First-principles data

Within r²SCAN+rVV10, a neutral missing cadmium atom (site 2 of 3) in Cd3 O7 Zn4 (space group R3m) (42-site supercell, all Δμ = 0 relative to the elemental phases) (remark: doubtful: it includes the strain energy of another functional's geometry) is found to have a formation energy of 5.5 eV. Within GGA-PBEsol, a neutral missing nickel atom (site 2 of 5) in Co2 Fe3 Ni5 Pt2 (space group Pmm2) (48-site supercell, all Δμ = 0 relative to the elemental phases) is found to have a formation energy of 2.0 eV. Within r²SCAN, a neutral W-on-Ti antisite in Ta3WTi2C6 (space group P-1) (24-atom cell, from the pure elements) is found to have a formation energy of 2.5 eV. Within DFT-LDA, a neutral interstitial hydrogen atom in O6 Ta3 Ti1 (space group R-3) (40-site supercell, all Δμ = 0 relative to the elemental phases) (remark: doubtful: it includes the strain energy of another functional's geometry) is found to have a formation energy of -0.6 eV.